Computed values

4H-silicon carbide in P6_3mc, #186, Ti–Mg complex (Ti(Si)–Mg(Si)), 4H structure, complex on a Si k-site and a second Si k-site, net charge -1, spin state S = 1/2, approximate point group C1 by HSE06 hybrid DFT -> integrated spin density summed over all C sites 0.88 electrons, integrated spin density summed over all Mg sites 0.05 electrons, integrated spin density summed over all Si sites 0.03 electrons, integrated spin density summed over all Ti sites 0.04 electrons